non-crystalline SiO2 with 4.1 surface OH groups per square nanometer, reaction O-H* + Cu(dmap)2 → O-Cu(dmap)* + Hdmap (Cu(dmap)2 = bis(1-dimethylamino-2-propoxo)copper), 1.45 nm² cell, gas at 10 Pa / transition-state theory on rev-vdW-DF2//r²SCAN+rVV10 (remark: this method missed its lab check on sticking probabilities; no saddle was found; one patch of a glass that a learned potential made; the slab has a lower form) / log10 of the reaction probability per collision (250 °C) 0.0